According to DFT (r2SCAN), interstitial H paired with Cu substituting for Ru in ruthenium in P6_3/mmc (96-site supercell, 3.28 Å apart, sharing 3 host neighbours, H beside 6 Ru) has a shortest hydrogen-ruthenium distance of 1.92 Å.